First-principles data

Compound & Space group & Theory & Result \\
\hline
SrCo$_{2}$SbF$_{8}$ & P$\bar{1}$ & r2SCAN+U & abs(m$_{spin}$) on Co (SOC) 2.25 Bohr magnetons; net spin magnetisation including spin-orbit coupling 5.00 μB per formula unit \\
radium neptunium oxide Ra$_{6}$NpO$_{8}$ & Fm$\bar{3}$m & DFT (r2SCAN) & abs(m$_{spin}$) on Np (SOC) 1.90 Bohr magnetons; net spin magnetisation including spin-orbit coupling 2.67 μB per formula unit \\
NiRuIr4 & Pmmm & DFT (r2SCAN) & abs(m$_{spin}$) on Ni (SOC) 0.00 Bohr magnetons \\
Hf3ZrCo4 & R-3m & DFT (r2SCAN) & abs(m$_{spin}$) on Hf (SOC) 0.18 Bohr magnetons; abs(m$_{spin}$) on Zr (SOC) 0.19 Bohr magnetons; abs(m$_{spin}$) on Co (SOC) 1.45 Bohr magnetons; net spin magnetisation including spin-orbit coupling 3.92 μB per formula unit \\